At the r²SCAN level, Sr2Cu4ZnGa3 (P-4m2) shows a Sr-4d N(EF) per eV per Sr atom of 0.61, a Cu-3d N(EF) per eV per Cu atom of 0.12, a Zn-3d N(EF) per eV per Zn atom of 0.010, a Ga-4s N(EF) per eV per Ga atom of 0.052 and a Ga-4p N(EF) per eV per Ga atom of 0.74.
At the r²SCAN level, Au₆GaAl₃ (P2₁/m) shows an Au-5d N(EF) per eV per Au atom of 0.060, a Ga-4s N(EF) per eV per Ga atom of 0.11, a Ga-4p N(EF) per eV per Ga atom of 0.30 and an Al-3p N(EF) per eV per Al atom of 0.26.
According to r²SCAN, HfTi₂Mo (Immm) has a Hf-5d N(EF) per eV per Hf atom of 0.69, a Ti-3d N(EF) per eV per Ti atom of 1.07 and a Mo-4d N(EF) per eV per Mo atom of 0.52.
At the r2SCAN+rVV10 level, TlCuSbSe₃ (P2₁/m) shows a Tl-6s N(EF) per eV per Tl atom of 0.078, a Tl-6p N(EF) per eV per Tl atom of 0.091, a Cu-3d N(EF) per eV per Cu atom of 0.34, a Sb-5s N(EF) per eV per Sb atom of 0.28, a Sb-5p N(EF) per eV per Sb atom of 0.044 and a Se-4p N(EF) per eV per Se atom of 0.50.
At the r²SCAN level, Li₅Ce₃S₈ (R3̄m) shows a Ce-5d N(EF) per eV per Ce atom of 0.011, a Ce-4f N(EF) per eV per Ce atom of 4.23 and a S-3p N(EF) per eV per S atom of 0.006.
According to r²SCAN, Mg₂Mn₃CrS₈ (C2/m) has a Mn-3d N(EF) per eV per Mn atom of 0.31, a Cr-3d N(EF) per eV per Cr atom of 0.061 and a S-3p N(EF) per eV per S atom of 0.20.
According to r²SCAN, SrMg₂Au₄ (I4/mmm) has a Sr-4d N(EF) per eV per Sr atom of 0.32 and an Au-5d N(EF) per eV per Au atom of 0.031.
According to r²SCAN, HoNiGe₃ (Cmmm) has a Ho-5d N(EF) per eV per Ho atom of 0.41, a Ni-3d N(EF) per eV per Ni atom of 0.28, a Ge-4s N(EF) per eV per Ge atom of 0.022 and a Ge-4p N(EF) per eV per Ge atom of 0.14.